DFT results

HISS predicts that the (110) facet of MgIr2In intermetallic in Fm-3m (6.7 Å slab) has a computed band gap of 0.00 eV.
r2SCAN predicts that the (010) facet of RuCo4Ni intermetallic in Amm2 (6.3 Å slab) has a computed band gap of 0.00 eV.
HSE06 gives the (10-10) facet of La6GaSn2 intermetallic in P-62m (14.1 Å slab) a computed band gap of 0.00 eV.
HISS predicts that the (101) facet of La5YAg4 intermetallic in P4/mmm (11.0 Å slab) has a computed band gap of 0.00 eV.
r2SCAN+D3(BJ) gives the (100) surface of YSc2N3 in Cmcm (5.7 Å film) a computed band gap of 1.66 eV.
HSEsol predicts that CaAuAl intermetallic in P4/nmm has a computed band gap of 0.00 eV.
PBEsol gives the (110) surface of Ru4Pt3 in I4/mmm (3.8 Å film) a computed band gap of 0.00 eV.
GAM predicts that the (001) facet of NiAuSn4 intermetallic in P2_1/c (13.2 Å slab) has a computed band gap of 0.00 eV.